DFT results

baddeleyite-type hafnia, complex formed by Ba on the Hf site and W on the Hf site, charge -1, spin 1/2, about C1 symmetry, nucleus: Hf with 7 O at 2.06 to 2.23 Å, 3.85 Å from the atom with the most spin by PBEsol on HSE06 geometries (remark: hardly checked against measurements for such a metal; the isotropic part lacks core polarization) → ¹⁷⁷Hf isotropic hyperfine parameter a_iso 19.7 MHz, dipolar ¹⁷⁷Hf hyperfine coupling constant T (A∥ = a_iso + 2T) 1.23 MHz